Computed values

gaseous Ru(CO)2(N2)⁺, doublet, cation of: dicarbonyl(dinitrogen)ruthenium / ωB97X-D3(BJ) / Hirshfeld spin population on the dinitrogen ligand 0.01